NH2 on Ru(10-15) in the presence of preadsorbed Cp (1.8 × 10¹⁴ cm⁻²), in-plane cell area 1.69 nm² by rev-vdW-DF2 => d_min(N–Ru), adsorbate N to surface Ru 2.08 Å, N–H bond length in the adsorbate 1.02 Å